Computed values

Q: What does SevenNet-l3i5+D3(BJ) (machine-learned potential) give for As4BeGe2Zn (space group I-4) (+1% strain applied along the [110] axis)?
A: The V/N is 21.1 A^3/atom.

Task: estimate the r2SCAN meta-GGA result for Sn3GeO8 (space group P-4m2) (-1% biaxial strain in the (110) plane).
Answer: wavenumber of the lowest-lying optical phonon at the Brillouin zone centre (negative if imaginary) 51.03 1/cm, mean high-frequency relative permittivity 3.774 and direction-averaged n(0) 1.943